Compound	Space group	Functional	Result	measured
Cs2W3O9(TeO3)	P63, No. 173	DFT-r2SCAN	density 6.45 g/cm³; energy above competing phases -10 meV/atom; cohesive energy 5.61 eV/atom	-
SrLaNi4As2P2	P4/mmm, No. 123	DFT-r2SCAN	density 6.61 g/cm³; energy above competing phases 79 meV/atom; cohesive energy 4.58 eV/atom; states at Fermi level 0.55 per eV per atom	-
antimony sulfochloride	Pna21, No. 33	r²SCAN+D4	density 4.07 g/cm³; energy above competing phases -8 meV/atom	-
Cs6W2MoO12	C2/m, No. 12	DFT-r2SCAN	density 4.93 g/cm³; energy above competing phases 2 meV/atom; cohesive energy 5.19 eV/atom	-
tetragonal silicon disulfide	-	DFT-PBEsol	density 2.35 g/cm³	SiS2 (orthorhombic, Ibam): density = 2.02 g/cm³
Ti3PdN	I4/mcm	r²SCAN+rVV10	density 6.46 g/cm³; energy above competing phases -21 meV/atom; cohesive energy 5.95 eV/atom; states at Fermi level 0.51 per eV per atom	-
cadmium hydroxide	Cm, No. 8	r²SCAN+rVV10	density 4.96 g/cm³; energy above competing phases -24 meV/atom; cohesive energy 3.53 eV/atom	density = 4.81 g/cm³ (γ, monoclinic Im, powder, directly measured density, not X-ray)
hexagonal LiBH4	P63mc	DFT-r2SCAN	density 0.66 g/cm³; energy above competing phases 35 meV/atom; cohesive energy 3.19 eV/atom	LiBH4 (phase not stated): density = 0.66 g/cm³ (298 K, orthorhombic)
Ti2C	Fd-3m	DFT-r2SCAN	density 4.47 g/cm³; energy above competing phases 5 meV/atom; cohesive energy 6.41 eV/atom; states at Fermi level 0.38 per eV per atom	-
CdSnSiS4	I-4	r²SCAN+rVV10	density 4.07 g/cm³; energy above competing phases 72 meV/atom; cohesive energy 3.77 eV/atom	-
Y3Au2	P4/mbm, No. 127	DFT-r2SCAN	density 8.66 g/cm³; energy above competing phases 47 meV/atom; cohesive energy 4.60 eV/atom; states at Fermi level 1.30 per eV per atom	-
NaBa3Bi4O12	Im-3m, No. 229	DFT-r2SCAN	density 7.55 g/cm³; energy above competing phases 28 meV/atom; cohesive energy 4.31 eV/atom; states at Fermi level 0.10 per eV per atom	-
monoclinic InGaO3	C2/m, No. 12	r²SCAN+rVV10	density 6.32 g/cm³; energy above competing phases 10 meV/atom; cohesive energy 4.87 eV/atom	-
LaAu2Tl	Fm-3m, No. 225	DFT-PBE	density 12.43 g/cm³; energy above competing phases 7 meV/atom; cohesive energy 3.69 eV/atom; states at Fermi level 0.56 per eV per atom	-
rubidium auride	P63/mmc, No. 194	DFT-r2SCAN	density 6.33 g/cm³; energy above competing phases -10 meV/atom; cohesive energy 2.41 eV/atom; states at Fermi level 0.34 per eV per atom	RbAu (CsCl type, Pm-3m): density = 6.78 g/cm³
antimony trioxide	P321, No. 150	r²SCAN+rVV10	density 4.41 g/cm³; cohesive energy 4.13 eV/atom	Sb2O3 (phase not stated): density = 5.6 g/cm³, cohesive energy = 4.14 eV per atom (heats of formation)